MnGa [I4_1/amd] / DFT (r2SCAN) / modulus of rigidity: 60.3 GPa / Young modulus: 153 GPa / lateral contraction ratio ν: 0.27 / volumetric mass density: 7.35 g cm⁻³ / incompressibility K: 110 GPa / universal elastic anisotropy index: 3.0